Computed values

crystal  case  theory  remark  gallium-69 contact hyperfine constant [MHz]  anisotropic part (A∥ − a_iso)/2 of the ⁶⁹Ga hyperfine interaction [MHz]
β-Ga2O3  substitutional carbon on the oxygen site (C_O), charge +3, spin 1/2, on the O site with 3 Ga at a mean 1.91 Å, about C1 symmetry, nucleus: Ga with 5 O at 1.88 to 2.04 Å, 2.48 Å from the atom with the most spin  DD-PBE0 on HSE06 geometries  this charge is never the stable one; the isotropic part lacks core polarization  -33.6  7.25
wurtzite GaN  substitutional chromium on the gallium site (Cr_Ga), charge +1, spin 1, about C3v symmetry, nucleus: Ga with 4 N at 1.94 to 1.95 Å, 5.52 Å from the atom with the most spin, mean of 3 alike  PBEsol on HSE06 geometries  the isotropic part lacks core polarization  1.49  0.13